Computed values

Within DFT-r2SCAN, orthorhombic Cs2ZrO3 (Cmcm, No. 63) is found to have a formation enthalpy of -2.67 eV atom⁻¹.